Relaxed structures from a DFT study of BCl3 adsorbed on bare monoclinic WO3(001)

They can include metastable forms and reference structures, such as a clean host or a free molecule. Learned potentials proposed many of the starting structures, and made any amorphous part.

A slab (BCl3O96W32), relaxed in r2SCAN+rVV10 with the first 64 atoms held:
132
Lattice="10.4162 0 0 -0.0416 10.4161 0 0 0 37" pbc="T T F"
O 4.424 1.112 5
O 9.318 1.441 5.007
O 9.612 6.32 5
O 4.089 6.649 5.007
W 4.149 1.048 6.661
W 9.277 1.123 6.662
O 8.126 4.812 6.746
O 2.88 4.854 6.699
W 4.048 6.331 6.662
W 9.336 6.256 6.661
O 2.897 10.02 6.746
O 8.067 10.062 6.699
O 2.665 2.281 6.782
O 5.561 5.127 6.781
O 7.852 7.489 6.782
O 0.332 10.335 6.781
O 7.856 2.3 7.171
O 0.109 2.528 7.24
O 5.28 2.561 7.194
O 0.368 5.108 7.168
O 2.628 7.508 7.171
O 5.297 7.737 7.24
O 0.051 7.769 7.194
O 5.555 10.316 7.168
W 1.564 3.659 7.407
W 6.673 3.763 7.408
W 6.751 8.867 7.407
W 1.444 8.971 7.408
O 9.296 0.739 8.964
O 3.805 1.02 8.976
O 4.067 5.947 8.964
O 8.992 6.228 8.976
O 1.916 3.687 9.095
O 6.723 4.072 9.104
O 7.103 8.895 9.095
O 1.494 9.28 9.104
W 4.215 0.994 10.665
W 9.344 1.102 10.664
O 0.459 2.131 10.727
O 5.624 2.179 10.667
O 8.207 2.538 10.728
O 0.05 4.708 10.725
W 9.402 6.202 10.665
W 4.115 6.31 10.664
O 5.646 7.339 10.727
O 0.395 7.387 10.667
O 2.978 7.746 10.728
O 5.237 9.916 10.725
O 3.039 2.491 11.233
O 5.211 4.751 11.222
O 2.626 5.152 11.223
O 8.226 7.699 11.233
O -0.018 9.959 11.222
O 7.813 10.36 11.223
W 1.601 3.622 11.293
W 6.707 3.693 11.293
O 7.883 5.107 11.284
W 6.788 8.83 11.293
W 1.478 8.902 11.293
O 2.654 10.315 11.284
O 4.554 1.029 12.857
O 9.432 1.367 12.868
O 9.741 6.237 12.857
O 4.203 6.575 12.868
O 6.735 3.255 12.976
O 1.208 3.588 12.996
O 1.493 8.467 12.975
O 6.383 8.797 12.985
W 4.147 0.971 14.549
O 3.075 4.707 14.536
O 8.249 9.925 14.532
W 9.436 0.926 14.564
O 2.716 2.119 14.612
O 8.323 4.677 14.631
O 5.736 5.096 14.615
W 4.219 6.141 14.552
W 9.331 6.202 14.552
O 7.899 7.335 14.589
O 3.084 9.866 14.588
O 0.501 10.307 14.665
O 7.961 2.102 15.104
O 5.281 2.486 15.106
W 1.539 3.623 15.14
O 0.505 5.127 15.102
O 2.72 7.288 15.076
O 0.055 7.706 15.114
O 5.68 10.332 15.113
O 0.14 2.461 15.188
W 6.79 3.525 15.165
O 5.315 7.657 15.186
W 1.578 8.729 15.179
W 6.728 8.823 15.173
O 3.843 0.859 16.712
O 4.178 5.808 16.725
O 9.061 6.175 16.741
O 9.375 0.593 16.758
O 7.193 8.792 16.845
O 2.001 3.626 16.853
O 6.792 3.897 16.859
O 1.674 9.05 16.881
W 4.233 0.81 18.396
O 0.541 2.071 18.393
W 9.403 6.065 18.434
W 4.284 6.154 18.418
W 9.484 0.971 18.46
O 8.268 2.387 18.548
O 0.161 4.655 18.507
O 5.62 2.047 18.629
O 5.73 7.248 18.561
O 5.382 9.855 18.553
O 0.44 7.248 18.683
O 3.111 7.551 18.753
W 1.741 3.526 18.923
O 3.133 2.339 18.976
O 2.778 5.029 19.046
O 7.984 4.992 19.019
O 0.156 9.919 18.991
W 6.797 3.499 19.137
O 5.305 4.715 19.086
O 8.345 7.537 19.112
O 2.839 10.188 19.142
O 7.998 10.245 19.093
W 1.569 8.711 19.206
W 6.926 8.742 19.164
O 1.229 3.372 20.624
O 6.846 3.198 20.791
O 6.51 8.699 20.797
O 1.548 8.476 20.871
Cl 9.657 1.557 21.12
B 0.248 3.182 21.671
Cl 9.575 4.661 21.687
Cl 1.009 2.806 23.245

A slab (BCl3O96W32), relaxed in r2SCAN+rVV10 with the first 64 atoms held:
132
Lattice="10.4162 0 0 -0.0416 10.4161 0 0 0 37" pbc="T T F"
O 4.424 1.112 5
O 9.318 1.441 5.007
O 9.612 6.32 5
O 4.089 6.649 5.007
W 4.149 1.048 6.661
W 9.277 1.123 6.662
O 8.126 4.812 6.746
O 2.88 4.854 6.699
W 4.048 6.331 6.662
W 9.336 6.256 6.661
O 2.897 10.02 6.746
O 8.067 10.062 6.699
O 2.665 2.281 6.782
O 5.561 5.127 6.781
O 7.852 7.489 6.782
O 0.332 10.335 6.781
O 7.856 2.3 7.171
O 0.109 2.528 7.24
O 5.28 2.561 7.194
O 0.368 5.108 7.168
O 2.628 7.508 7.171
O 5.297 7.737 7.24
O 0.051 7.769 7.194
O 5.555 10.316 7.168
W 1.564 3.659 7.407
W 6.673 3.763 7.408
W 6.751 8.867 7.407
W 1.444 8.971 7.408
O 9.296 0.739 8.964
O 3.805 1.02 8.976
O 4.067 5.947 8.964
O 8.992 6.228 8.976
O 1.916 3.687 9.095
O 6.723 4.072 9.104
O 7.103 8.895 9.095
O 1.494 9.28 9.104
W 4.215 0.994 10.665
W 9.344 1.102 10.664
O 0.459 2.131 10.727
O 5.624 2.179 10.667
O 8.207 2.538 10.728
O 0.05 4.708 10.725
W 9.402 6.202 10.665
W 4.115 6.31 10.664
O 5.646 7.339 10.727
O 0.395 7.387 10.667
O 2.978 7.746 10.728
O 5.237 9.916 10.725
O 3.039 2.491 11.233
O 5.211 4.751 11.222
O 2.626 5.152 11.223
O 8.226 7.699 11.233
O -0.018 9.959 11.222
O 7.813 10.36 11.223
W 1.601 3.622 11.293
W 6.707 3.693 11.293
O 7.883 5.107 11.284
W 6.788 8.83 11.293
W 1.478 8.902 11.293
O 2.654 10.315 11.284
O 4.554 1.029 12.857
O 9.432 1.367 12.868
O 9.741 6.237 12.857
O 4.203 6.575 12.868
O 6.735 3.242 12.973
O 1.202 3.587 12.986
O 1.508 8.465 12.984
O 6.39 8.787 12.986
W 9.462 0.915 14.55
O 3.074 4.712 14.546
W 4.249 6.114 14.546
O 8.258 9.917 14.543
W 4.156 0.985 14.55
O 2.718 2.122 14.603
O 8.331 4.656 14.59
O 5.758 5.084 14.596
W 9.341 6.174 14.563
O 7.921 7.332 14.642
O 3.099 9.873 14.598
O 0.52 10.293 14.629
O 7.961 2.075 15.101
O 5.287 2.498 15.124
O 0.503 5.128 15.109
O 2.737 7.289 15.105
O 0.081 7.707 15.136
O 5.68 10.339 15.085
O 0.127 2.445 15.174
W 6.821 3.504 15.169
W 1.543 3.61 15.172
O 5.318 7.648 15.175
W 1.599 8.711 15.15
W 6.724 8.826 15.172
O 9.421 0.563 16.711
O 3.861 0.91 16.739
O 4.246 5.732 16.715
O 9.059 6.082 16.759
O 1.976 3.569 16.853
O 6.89 3.894 16.859
O 7.097 8.849 16.865
O 1.707 9.105 16.875
W 9.485 0.833 18.416
W 4.237 0.998 18.426
W 4.29 6.013 18.419
O 0.487 7.298 18.352
O 5.689 2.087 18.529
W 9.438 6.199 18.463
O 8.351 2.342 18.636
O 0.172 4.663 18.603
O 3.116 7.539 18.614
O 0.493 2.004 18.679
O 5.655 7.25 18.671
O 5.32 9.928 18.757
O 8.284 7.598 18.922
W 1.709 8.724 18.944
O 0.146 9.843 18.909
O 5.383 4.663 19.031
O 3.122 2.329 19.064
O 2.815 5.02 19.062
O 8.056 4.99 19.128
O 2.81 10.177 19.128
O 7.988 10.251 19.093
W 6.958 3.514 19.161
W 1.584 3.555 19.161
W 6.793 8.765 19.184
O 1.421 8.281 20.648
O 6.882 3.158 20.806
O 1.331 3.52 20.822
O 6.583 8.651 20.849
Cl 9.984 6.293 21.086
B 0.519 7.915 21.738
Cl 9.717 9.239 21.98
Cl 1.444 7.422 23.19

A slab (BCl3O96W32), relaxed in r2SCAN+rVV10 with the first 64 atoms held:
132
Lattice="10.4162 0 0 -0.0416 10.4161 0 0 0 37" pbc="T T F"
O 4.424 1.112 5
O 9.318 1.441 5.007
O 9.612 6.32 5
O 4.089 6.649 5.007
W 4.149 1.048 6.661
W 9.277 1.123 6.662
O 8.126 4.812 6.746
O 2.88 4.854 6.699
W 4.048 6.331 6.662
W 9.336 6.256 6.661
O 2.897 10.02 6.746
O 8.067 10.062 6.699
O 2.665 2.281 6.782
O 5.561 5.127 6.781
O 7.852 7.489 6.782
O 0.332 10.335 6.781
O 7.856 2.3 7.171
O 0.109 2.528 7.24
O 5.28 2.561 7.194
O 0.368 5.108 7.168
O 2.628 7.508 7.171
O 5.297 7.737 7.24
O 0.051 7.769 7.194
O 5.555 10.316 7.168
W 1.564 3.659 7.407
W 6.673 3.763 7.408
W 6.751 8.867 7.407
W 1.444 8.971 7.408
O 9.296 0.739 8.964
O 3.805 1.02 8.976
O 4.067 5.947 8.964
O 8.992 6.228 8.976
O 1.916 3.687 9.095
O 6.723 4.072 9.104
O 7.103 8.895 9.095
O 1.494 9.28 9.104
W 4.215 0.994 10.665
W 9.344 1.102 10.664
O 0.459 2.131 10.727
O 5.624 2.179 10.667
O 8.207 2.538 10.728
O 0.05 4.708 10.725
W 9.402 6.202 10.665
W 4.115 6.31 10.664
O 5.646 7.339 10.727
O 0.395 7.387 10.667
O 2.978 7.746 10.728
O 5.237 9.916 10.725
O 3.039 2.491 11.233
O 5.211 4.751 11.222
O 2.626 5.152 11.223
O 8.226 7.699 11.233
O -0.018 9.959 11.222
O 7.813 10.36 11.223
W 1.601 3.622 11.293
W 6.707 3.693 11.293
O 7.883 5.107 11.284
W 6.788 8.83 11.293
W 1.478 8.902 11.293
O 2.654 10.315 11.284
O 4.554 1.029 12.857
O 9.432 1.367 12.868
O 9.741 6.237 12.857
O 4.203 6.575 12.868
O 6.747 3.259 12.976
O 1.207 3.595 12.995
O 1.511 8.468 12.976
O 6.381 8.8 12.984
W 9.449 0.913 14.548
O 8.249 9.918 14.523
W 4.157 0.997 14.55
O 2.708 2.117 14.591
O 3.077 4.707 14.562
O 5.749 5.096 14.617
W 4.235 6.131 14.552
W 9.339 6.22 14.564
O 7.903 7.34 14.592
O 3.101 9.877 14.613
O 0.509 10.302 14.637
O 8.333 4.681 14.66
O 7.958 2.085 15.101
O 5.283 2.503 15.084
W 1.53 3.614 15.142
O 0.507 5.122 15.125
O 2.735 7.288 15.099
O 0.073 7.71 15.108
O 5.682 10.344 15.117
O 0.123 2.455 15.166
W 6.818 3.521 15.174
O 5.317 7.661 15.178
W 1.607 8.731 15.177
W 6.723 8.834 15.172
O 9.39 0.558 16.713
O 3.868 0.944 16.742
O 4.236 5.804 16.725
O 9.07 6.221 16.764
O 7.173 8.816 16.849
O 1.976 3.528 16.852
O 6.808 3.845 16.878
O 1.684 9.095 16.874
W 4.232 0.872 18.432
W 9.462 0.862 18.413
O 0.148 4.641 18.387
W 4.293 6.107 18.426
W 9.452 6.108 18.465
O 0.457 2.046 18.595
O 0.477 7.302 18.561
O 5.712 7.268 18.576
O 5.353 9.893 18.588
O 5.596 2.092 18.717
O 8.289 2.342 18.677
O 3.13 7.557 18.785
W 1.673 3.537 18.938
O 2.746 5.026 18.896
O 7.982 5.004 18.991
O 0.122 9.914 19.004
O 3.061 2.344 19.07
O 5.314 4.722 19.101
O 8.33 7.58 19.083
O 2.817 10.218 19.148
O 7.969 10.264 19.104
W 6.872 3.516 19.187
W 1.638 8.704 19.185
W 6.882 8.724 19.17
O 1.226 3.75 20.654
O 1.532 8.476 20.845
O 6.501 8.683 20.811
O 6.914 3.287 20.854
Cl 9.927 5.877 21.11
B 0.977 4.67 21.759
Cl 2.469 5.672 22.038
Cl 0.336 3.811 23.19

A slab (BCl3O96W32), relaxed in r2SCAN+rVV10 with the first 64 atoms held:
132
Lattice="10.4162 0 0 -0.0416 10.4161 0 0 0 37" pbc="T T F"
O 4.424 1.112 5
O 9.318 1.441 5.007
O 9.612 6.32 5
O 4.089 6.649 5.007
W 4.149 1.048 6.661
W 9.277 1.123 6.662
O 8.126 4.812 6.746
O 2.88 4.854 6.699
W 4.048 6.331 6.662
W 9.336 6.256 6.661
O 2.897 10.02 6.746
O 8.067 10.062 6.699
O 2.665 2.281 6.782
O 5.561 5.127 6.781
O 7.852 7.489 6.782
O 0.332 10.335 6.781
O 7.856 2.3 7.171
O 0.109 2.528 7.24
O 5.28 2.561 7.194
O 0.368 5.108 7.168
O 2.628 7.508 7.171
O 5.297 7.737 7.24
O 0.051 7.769 7.194
O 5.555 10.316 7.168
W 1.564 3.659 7.407
W 6.673 3.763 7.408
W 6.751 8.867 7.407
W 1.444 8.971 7.408
O 9.296 0.739 8.964
O 3.805 1.02 8.976
O 4.067 5.947 8.964
O 8.992 6.228 8.976
O 1.916 3.687 9.095
O 6.723 4.072 9.104
O 7.103 8.895 9.095
O 1.494 9.28 9.104
W 4.215 0.994 10.665
W 9.344 1.102 10.664
O 0.459 2.131 10.727
O 5.624 2.179 10.667
O 8.207 2.538 10.728
O 0.05 4.708 10.725
W 9.402 6.202 10.665
W 4.115 6.31 10.664
O 5.646 7.339 10.727
O 0.395 7.387 10.667
O 2.978 7.746 10.728
O 5.237 9.916 10.725
O 3.039 2.491 11.233
O 5.211 4.751 11.222
O 2.626 5.152 11.223
O 8.226 7.699 11.233
O -0.018 9.959 11.222
O 7.813 10.36 11.223
W 1.601 3.622 11.293
W 6.707 3.693 11.293
O 7.883 5.107 11.284
W 6.788 8.83 11.293
W 1.478 8.902 11.293
O 2.654 10.315 11.284
O 4.554 1.029 12.857
O 9.432 1.367 12.868
O 9.741 6.237 12.857
O 4.203 6.575 12.868
O 6.735 3.252 12.975
O 1.206 3.591 12.994
O 1.499 8.463 12.975
O 6.376 8.798 12.983
W 4.145 0.985 14.549
O 3.07 4.708 14.542
W 9.322 6.207 14.547
O 8.244 9.924 14.53
W 9.443 0.917 14.562
O 2.716 2.13 14.614
O 8.321 4.675 14.613
O 5.741 5.091 14.614
W 4.229 6.132 14.55
O 7.894 7.342 14.584
O 3.086 9.875 14.598
O 0.502 10.297 14.657
O 7.967 2.096 15.107
O 5.289 2.491 15.115
W 1.531 3.63 15.149
O 0.49 5.128 15.104
O 2.728 7.279 15.082
O 0.056 7.7 15.118
O 5.672 10.338 15.107
O 0.142 2.455 15.187
W 6.807 3.521 15.174
O 5.309 7.654 15.187
W 1.587 8.717 15.173
W 6.716 8.831 15.168
O 9.387 0.572 16.749
O 3.849 0.901 16.724
O 4.208 5.76 16.735
O 9.006 6.162 16.723
O 7.157 8.815 16.846
O 1.974 3.645 16.864
O 6.844 3.903 16.867
O 1.693 9.037 16.873
W 4.182 0.925 18.417
O 0.542 2.058 18.394
W 4.328 6.087 18.43
W 9.35 6.168 18.415
W 9.545 0.89 18.461
O 5.637 2.069 18.623
O 8.308 2.361 18.578
O 0.142 4.681 18.566
O 0.441 7.231 18.636
O 5.71 7.26 18.573
O 5.34 9.902 18.637
O 3.119 7.503 18.756
W 1.636 3.596 18.945
O 0.164 9.85 18.928
O 3.087 2.356 18.952
O 8.304 7.574 19.029
O 5.362 4.697 19.08
O 2.792 5.009 19.09
O 8.056 4.99 19.124
O 2.828 10.169 19.113
O 7.988 10.248 19.087
W 6.902 3.461 19.156
W 1.654 8.677 19.184
W 6.828 8.819 19.162
O 1.221 3.294 20.652
O 6.903 3.151 20.809
O 1.569 8.434 20.846
O 6.519 8.705 20.814
Cl 9.699 1.378 21.093
B 0.864 2.403 21.753
Cl 2.221 1.237 22.047
Cl 0.304 3.34 23.173

A slab (BCl3O96W32), relaxed in r2SCAN+rVV10 with the first 64 atoms held:
132
Lattice="10.4162 0 0 -0.0416 10.4161 0 0 0 37" pbc="T T F"
O 4.424 1.112 5
O 9.318 1.441 5.007
O 9.612 6.32 5
O 4.089 6.649 5.007
W 4.149 1.048 6.661
W 9.277 1.123 6.662
O 8.126 4.812 6.746
O 2.88 4.854 6.699
W 4.048 6.331 6.662
W 9.336 6.256 6.661
O 2.897 10.02 6.746
O 8.067 10.062 6.699
O 2.665 2.281 6.782
O 5.561 5.127 6.781
O 7.852 7.489 6.782
O 0.332 10.335 6.781
O 7.856 2.3 7.171
O 0.109 2.528 7.24
O 5.28 2.561 7.194
O 0.368 5.108 7.168
O 2.628 7.508 7.171
O 5.297 7.737 7.24
O 0.051 7.769 7.194
O 5.555 10.316 7.168
W 1.564 3.659 7.407
W 6.673 3.763 7.408
W 6.751 8.867 7.407
W 1.444 8.971 7.408
O 9.296 0.739 8.964
O 3.805 1.02 8.976
O 4.067 5.947 8.964
O 8.992 6.228 8.976
O 1.916 3.687 9.095
O 6.723 4.072 9.104
O 7.103 8.895 9.095
O 1.494 9.28 9.104
W 4.215 0.994 10.665
W 9.344 1.102 10.664
O 0.459 2.131 10.727
O 5.624 2.179 10.667
O 8.207 2.538 10.728
O 0.05 4.708 10.725
W 9.402 6.202 10.665
W 4.115 6.31 10.664
O 5.646 7.339 10.727
O 0.395 7.387 10.667
O 2.978 7.746 10.728
O 5.237 9.916 10.725
O 3.039 2.491 11.233
O 5.211 4.751 11.222
O 2.626 5.152 11.223
O 8.226 7.699 11.233
O -0.018 9.959 11.222
O 7.813 10.36 11.223
W 1.601 3.622 11.293
W 6.707 3.693 11.293
O 7.883 5.107 11.284
W 6.788 8.83 11.293
W 1.478 8.902 11.293
O 2.654 10.315 11.284
O 4.554 1.029 12.857
O 9.432 1.367 12.868
O 9.741 6.237 12.857
O 4.203 6.575 12.868
O 6.74 3.252 12.977
O 1.203 3.587 12.988
O 1.514 8.461 12.976
O 6.386 8.798 12.987
W 9.466 0.915 14.549
W 4.236 6.126 14.55
W 9.339 6.2 14.549
O 8.251 9.926 14.548
W 4.158 0.99 14.555
O 2.728 2.133 14.623
O 3.063 4.719 14.552
O 8.322 4.673 14.608
O 5.742 5.083 14.622
O 7.908 7.342 14.605
O 3.097 9.883 14.624
O 0.516 10.29 14.616
O 7.974 2.085 15.118
O 5.302 2.493 15.126
O 0.483 5.125 15.112
O 2.742 7.292 15.116
O 0.068 7.7 15.117
O 5.677 10.335 15.114
O 0.135 2.438 15.184
W 6.828 3.513 15.178
W 1.536 3.621 15.177
O 5.319 7.649 15.184
W 1.596 8.72 15.18
W 6.725 8.827 15.177
O 9.455 0.514 16.725
O 4.223 5.739 16.738
O 9.018 6.149 16.732
O 3.864 0.93 16.771
O 1.949 3.613 16.866
O 6.891 3.892 16.877
O 7.142 8.808 16.865
O 1.647 9.083 16.879
W 9.513 0.832 18.42
W 4.282 6.044 18.436
W 9.379 6.184 18.419
W 4.201 0.981 18.465
O 0.478 2.045 18.624
O 5.666 2.101 18.57
O 8.332 2.319 18.636
O 0.15 4.717 18.643
O 0.427 7.289 18.596
O 5.667 7.255 18.648
O 3.098 7.518 18.675
O 5.346 9.917 18.679
O 3.079 2.354 19.034
O 8.285 7.553 19.045
W 6.929 3.49 19.145
O 5.392 4.685 19.059
O 2.814 5.016 19.111
O 8.072 4.98 19.145
O 0.15 9.89 19.056
O 2.824 10.177 19.127
O 8.001 10.232 19.099
W 1.589 3.579 19.16
W 1.688 8.696 19.174
W 6.787 8.784 19.173
O 6.888 3.142 20.803
O 1.277 3.499 20.816
O 1.641 8.385 20.832
O 6.53 8.697 20.837
Cl 4.708 0.859 21.491
Cl 4.145 3.767 22.163
B 5.03 2.309 22.462
Cl 6.095 2.149 23.815
